DFT results

We ran hybrid DFT (HSE06) on tetragonal La$_2$Ni$_4$CuSi$_3$ [P$\bar{4}$m2, No. 115] (-1.5% biaxial strain in the (110) plane) and found that its average DOS within approximately ±0.2 eV of the Fermi level is 0.420 states/eV per atom.

When TiPtGeSi [Pmn21] is calculated with DFT-PBEsol, the E$_{form}$ is -0.5 eV per atom.

We ran HSE06+D3(BJ) on hexachlorobenzene (C$_6$Cl$_6$) and found that its computed energy gap is 4.3 eV.

When hexagonal Hf$_3$C$_2$Sb [P6$_3$/mmc, No. 194] (-0.75% biaxial strain in the (0001) plane) is calculated with DFT (r2SCAN), the average DOS within approximately ±0.4 eV of the Fermi level is 0.312 states/eV per atom, the energy relative to the unstrained structure is 1.931 meV per atom and the mean in-plane stress σ$_∥$ (positive = tensile) is -2.630 GPa.

When ZnSiO3 [Ibam] (+2% uniaxial strain along [001], other dimensions held) is calculated with AM05, the computed direct gap E$_g$,dir is 3.654 eV.

When monoclinic HgPbZn$_2$S$_3$Se [Cm, No. 8] (on the lattice of CdHgZn2S3Se) is calculated with RS-DDH, the computed direct gap E$_g$,dir is 2.288 eV.

When orthorhombic Ag$_2$SnSSe$_2$ [Cmc2$_1$, No. 36] is calculated with DFT-PBEsol, the E$_{form}$ is -0.2 eV per atom.

When scheelite-type CaMoO4 [I41/a] is calculated with rMS-RPBEl (remark: doubtful: it includes the strain energy of another functional's geometry), the E$_{form}$ is -2.4 eV per atom. In experiments on CaMoO4 (I41/a), the formation enthalpy is -1544.6 kJ/mol (298 K).